Calculated properties

r2SCAN predicts that cubic LiRuPdIn (#216) has a density of states within about 0.2 eV of the Fermi level of 0.742 states/eV per atom and a mean Fermi velocity of 4.496 10⁵ m/s.

HSE06 gives orthorhombic Mg4Sc4ZnCu (#65) a density of states within about 0.2 eV of the Fermi level of 0.558 states/eV per atom.

rev-vdW-DF2 predicts that orthorhombic Y2PtSi (#38) has a density of states within about 0.2 eV of the Fermi level of 0.612 states/eV per atom and a mean Fermi velocity of 3.201 10⁵ m/s.

LDA predicts that ScPt2In (P63/mmc) has a density of states within about 0.2 eV of the Fermi level of 0.598 states/eV per atom.

LDA gives cubic Pb7Si (#215) a density of states within about 0.2 eV of the Fermi level of 0.283 states/eV per atom.

r2SCAN predicts that cubic TiAgZn2 (#225) (fixed ZrAgZn2 cell) has a density of states within about 0.2 eV of the Fermi level of 0.637 states/eV per atom and a mean Fermi velocity of 3.372 10⁵ m/s.

PBEsol predicts that orthorhombic Cu2In (#63) ((001) biaxial strain, ε = +1%) has a density of states within about 0.2 eV of the Fermi level of 0.279 states/eV per atom, an energy relative to the unstrained cell of 0.798 meV/atom and a mean in-plane stress, positive in tension of 0.982 GPa.

PBEsol gives Pd2PtSn (P4/mmm) (-3% biaxial strain in the (001) plane) (remark: doubtful: the average over energy may be far from the value at the Fermi level itself, and can even change the other way) a density of states within about 0.2 eV of the Fermi level of 0.293 states/eV per atom.

LDA gives rhombohedral SrZn3 (#166) a density of states within about 0.2 eV of the Fermi level of 0.499 states/eV per atom and a mean Fermi velocity of 6.591 10⁵ m/s.

TPSS predicts that rhombohedral Ti2W3 (#166) has a density of states within about 0.2 eV of the Fermi level of 1.141 states/eV per atom.

HSE06 predicts that tetragonal Sc2Au4Cu2B (#139) has a density of states within about 0.2 eV of the Fermi level of 0.349 states/eV per atom.

PBEsol gives tetragonal Pt2MgGa (#123) a density of states within about 0.2 eV of the Fermi level of 0.272 states/eV per atom, a shear modulus (Hill average) of 58.85 GPa, a Young's modulus (Hill average) of 157.3 GPa, an elastic constant C11 of 238.6 GPa, an elastic constant C12 of 92.74 GPa and an elastic constant C13 of 143.1 GPa.